With r²SCAN+rVV10 shifted to the HSE06 gap, we obtain for Cl5 F1 Ti1 Tl2 (space group I4mm) a refractive index n (λ → ∞) of 2.08, an electronic dielectric constant of 4.32, a refractive index at 589 nm of 2.18, a Δn (long-wavelength limit) of 0.031, a birefringence value (Δn) at λ = 589 nm of 0.046 and an Abbe number of 13.
With r²SCAN shifted to the HSE06 gap, we obtain for Cu1 Ge1 Ir1 S4 (space group Imma) a refractive index n (λ → ∞) of 3.26, an electronic dielectric constant of 10.6, a refractive index at 589 nm of 3.75, a Δn (long-wavelength limit) of 0.128, a birefringence value (Δn) at λ = 589 nm of 0.289 and a threshold energy for direct absorption of 1 per micrometer of 1.58 eV.
With r²SCAN+rVV10 shifted to the HSE06 gap, we obtain for CH6MnN10 (space group P2_1/c) a refractive index n (λ → ∞) of 1.88, an electronic dielectric constant of 3.54, a refractive index at 589 nm of 1.95, a Δn (long-wavelength limit) of 0.409, a birefringence value (Δn) at λ = 589 nm of 0.455 and an Abbe number of 18.
With r²SCAN+rVV10 shifted to the HSE06 gap, we obtain for Al1 Se3 Y1 (space group Ama2) a refractive index n (λ → ∞) of 2.34, an electronic dielectric constant of 5.48, a refractive index at 589 nm of 2.49, a Δn (long-wavelength limit) of 0.090, a birefringence value (Δn) at λ = 589 nm of 0.116 and a threshold energy for direct absorption of 1 per micrometer of 2.95 eV.
Calculations on Br8 Cs1 Pb2 Pd1 (space group P-1) with r²SCAN+rVV10 shifted to the HSE06 gap yield a refractive index n (λ → ∞) of 2.42, an electronic dielectric constant of 5.88, a refractive index at 589 nm of 2.61, a Δn (long-wavelength limit) of 0.235, a birefringence value (Δn) at λ = 589 nm of 0.364 and a threshold energy for direct absorption of 1 per micrometer of 1.49 eV.
With r²SCAN shifted to the HSE06 gap, we obtain for Ba1 Cu1 F7 Ru1 (space group Cc) a refractive index n (λ → ∞) of 1.75, an electronic dielectric constant of 3.05, a refractive index at 589 nm of 1.87, a Δn (long-wavelength limit) of 0.123, a birefringence value (Δn) at λ = 589 nm of 0.262 and a threshold energy for direct absorption of 1 per micrometer of 2.65 eV.
With r²SCAN shifted to the HSE06 gap + spin-orbit coupling, we obtain for F5 Fr2 O1 Tl1 Zr1 (space group I4mm) a refractive index n (λ → ∞) of 1.70, an electronic dielectric constant of 2.90, a refractive index at 589 nm of 1.73, a Δn (long-wavelength limit) of 0.104, a birefringence value (Δn) at λ = 589 nm of 0.116 and an Abbe number of 38.
Calculations on O6 Pb1 Rb2 Se2 (space group R-3m) with r²SCAN shifted to the HSE06 gap yield a refractive index n (λ → ∞) of 1.83, an electronic dielectric constant of 3.36, a refractive index at 589 nm of 1.87, a Δn (long-wavelength limit) of 0.121, a birefringence value (Δn) at λ = 589 nm of 0.132 and an Abbe number of 30.
With r²SCAN+rVV10 shifted to the HSE06 gap, we obtain for C8H12HgN2S2 (space group C2/c) a refractive index n (λ → ∞) of 1.99, an electronic dielectric constant of 3.95, a refractive index at 589 nm of 2.10, a Δn (long-wavelength limit) of 0.257, a birefringence value (Δn) at λ = 589 nm of 0.395 and an Abbe number of 9.7.
Calculations on spinel HgAl2S4 with r²SCAN shifted to the HSE06 gap yield a refractive index n (λ → ∞) of 2.53, an electronic dielectric constant of 6.41, a refractive index at 589 nm of 2.71, a threshold energy for direct absorption of 1 per micrometer of 2.40 eV, a calculated absorption threshold measured from the band-gap energy of 0.03 eV and a threshold energy for direct absorption of 10 per micrometer of 3.44 eV.
With r²SCAN shifted to the HSE06 gap, we obtain for Ba1 F1 S2 Sb1 (space group P4/nmm) a refractive index n (λ → ∞) of 3.95, an electronic dielectric constant of 15.6, a Δn (long-wavelength limit) of 2.055, a birefringence value (Δn) at λ = 589 nm of 0.721, a threshold energy for direct absorption of 1 per micrometer of 0.70 eV and a calculated absorption threshold measured from the band-gap energy of 0.00 eV.
Calculations on Ba3 O9 Pu2 Sr1 (space group C2/m) with r²SCAN shifted to the HSE06 gap yield a refractive index n (λ → ∞) of 2.04, an electronic dielectric constant of 4.16, a refractive index at 589 nm of 2.10, a Δn (long-wavelength limit) of 0.011, a birefringence value (Δn) at λ = 589 nm of 0.018 and a threshold energy for direct absorption of 1 per micrometer of 2.86 eV.